DFT results

Compound	Space group	Theory	Computed E<sub>g</sub>^dir [eV]
KGaSe<sub>2</sub>	#122	TASK	3.287
CaGa2Sb2O7	R32	hybrid DFT (HSE06)	4.579
SrBaTi<sub>2</sub>N<sub>4</sub>	#99	DD-RSH-CAM	2.198
In2AlGaS4	P1	WC	0.966